DFT results

Calculations on a Mg₂GaAl₂(001) slab (P2/m) (13.8 Å film) with r²SCAN+D3(BJ) yield a work function of 4.2 eV.
Calculations on a (0001) film of CoCu4 (about 10 Å thick ({111} on the underlying cubic axes), with Fe for the outermost Cu) with GGA-PBEsol yield a work function of 5.3 eV.
With r²SCAN, we obtain for the (10-10) surface of MgAl2B6 (P6/mmm) (13.6 Å film) (remark: doubtful) a work function of 5.1 eV.
With GGA-PBEsol, we obtain for a Ca₄Mg(110) slab (I4/m) (6.8 Å film) a work function of 2.9 eV.
With HSE, we obtain for a NbNi₂(101̄0) slab (P6₃/mmc) (8.2 Å film) a work function of 4.2 eV.
With HSEsol, we obtain for a Ba₂Au₃(112̄0) slab (R3̄m) (11.9 Å film) a work function of 2.8 eV.
Calculations on a TiAg₄(100) slab (I4/m) (6.4 Å film) with r²SCAN+SOC yield a work function of 4.4 eV.
With BEEF-vdW, we obtain for the (100) surface of ReGa3 (P42/mnm) (6.5 Å film) a work function of 4.4 eV.